First-principles data

gas-phase dissociative ionization e⁻ + GeH3Me → GeH2Me + H⁺ + 2 e⁻; B2GP-PLYP-D3(BJ)//ωB97X-D3(BJ) (remark: not checked against measurements); thermochemical threshold energy at 0 K: 17.11 eV
Cu (space group Fm-3m), freestanding (100) thin film (t = 2.32 nm), 13-atomic-layer-thick film; DFT-r2SCAN; density of states at the Fermi level: 0.277 states/(eV atom)
pristine m-ZrO2(-111), ordered monolayer of the phosphonic acid C18H39O3P (R-PO(OH)2 → RPO3H* + H*, R = octadecyl, H* on a surface anion), coverage 4.51 molecules nm⁻², 2 per surface cell; BEEF-vdW on rev-vdW-DF2 geometries (remark: not checked against measurements; a proton has passed between the heads, so the equation gives their average form); reaction energy per molecule (from the uncoated surface and the gas, negative if favourable): -2.81 eV
hydroxylated α-cristobalite SiO2(101) (single silanols, 4.9 OH/nm²), band of the bend of OH bonded to Si (2 modes per cell) at the reacting site before the step O-HfCl3* + H2O → O-HfCl2(OH)* + HCl (earlier: HfCl4 binds at O-H and loses Cl as HCl), computational cell 1.6 nm² in area; r²SCAN+rVV10 (remark: such values missed their lab check in r2SCAN+rVV10; less sure, as it couples to atoms that were held); harmonic wavenumber (intensity-weighted mean): 862 cm-1; harmonic wavenumber with D in place of H: 711 cm-1